{"formula": "Zr→Al substitution (Zr in place of Al) at the Σ3 (111)[1-10] symmetric tilt GB in CsCl-structure IrAl", "case": "solute at the most compressed Al site of the GB, 1 atom per 0.62 nm²", "xc": "DFT-r2SCAN", "remark": "not checked against measurements", "impurity segregation energy with respect to a substitutional lattice site in bulk IrAl (negative if bound) [eV]": -1.31}